Simulation summary

r2SCAN+SOC gives IrSnS (space group P21/c) an effective mass of electrons of 1.46 m0.

GLLB-SC gives BiSeI (space group P63mc) an effective mass of electrons of 0.67 m0.

r2SCAN+D3(BJ) gives AuAgP2O4 (space group Pm) (1 + 1 superlattice) an effective mass of electrons of 0.78 m0.

SCAN+rVV10 predicts that MgSr3Se2S2 (space group P4mm) (2 + 2 superlattice) has an effective mass of electrons of 0.42 m0.

DFT-PBEsol gives ZnMgSbN3 (space group Cm) (1 + 1 superlattice) an effective mass of electrons of 0.11 m0.

GLLB-SC gives MgSe (space group P42/mnm) an effective mass of electrons of 0.25 m0.

optB86b-vdW gives SnCs2GeI6 (space group Fm-3m) (1 + 1 superlattice) (remark: doubtful: the gap is so narrow that the bands may be inverted) an effective mass of electrons of 0.07 m0.

DFT-r2SCAN predicts that Ca2MoWO8 (space group I-4) (1 + 1 superlattice) (remark: doubtful) has an effective mass of electrons of 4.20 m0.

MS2 predicts that Ba2CPNIBr (space group Cm) (1 + 1 superlattice) has an effective mass of electrons of 1.09 m0.

DFT (LDA) predicts that CsLaCdS3 (space group Cmcm) has an effective mass of electrons of 0.31 m0.

PBEsol+D3(BJ) gives CsSbTe2 (space group R3m) an effective mass of electrons of 0.14 m0.

HSE06+D3 gives 4H-SnS2 (space group P63mc) an effective mass of electrons of 0.41 m0.

DFT-PBEsol gives B4SbAsP2 (space group Pm) (2 + 2 superlattice) (remark: doubtful: the gap is so narrow that the bands may be inverted) an effective mass of electrons of 0.31 m0.

DFT-r2SCAN gives BiMgBaH (space group P4/nmm) an effective mass of electrons of 0.34 m0.

TASK predicts that Sc2AlGaN4 (space group Pm) (2 + 2 superlattice) has an effective mass of electrons of 0.37 m0.

SOGGA gives Cs2MnCdBr6 (space group P-3m1) (1 + 1 superlattice) (remark: doubtful) an effective mass of electrons of 2.19 m0.